Simulation summary

| Compound | System | Functional | Remark | Result |
|---|---|---|---|---|
| low-density amorphous InGaZnO4 (5.53 g/cm³) | Ga atom (bonded to 4 O; 3.75 Å from the defect) at interstitial H (charge +1; as a hydroxyl; nearest metals Ga at 2.4 Å, In at 2.7 Å, Ga at 2.8 Å, Zn at 2.9 Å and Ga at 2.9 Å) | DFT (r2SCAN) | not checked against measurements; a learned potential made the glass; without the cell's charged background, about 0.2 eV higher per unit of positive charge; with the core hole its sign may differ | Ga 1s XPS binding energy shift (initial-state approximation) referenced to the mean of all Ga sites in the defect-free film 0.30 eV; ΔEB(Ga 1s, initial state) with respect to the same site in the defect-free cell 0.04 eV |
| α-quartz O2Si | Se on the O site (Se_O) | DD-RSH-CAM | the carriers may be the host's own | lowest charge state that is stable -2 e |